## wurtzite cadmium selenide
PBE+D3 results
computed Eg^dir: 0.759 eV
expt.: band gap 1.8 eV (0 K)

## ordered Sn0.5Si0.5O2 (No. 14), uniaxial [100] strain of +2%
DFT (PBEsol) results
longest Si–neighbour distance in the first coordination sphere: 1.895 Å
average Poisson strain: -0.526 %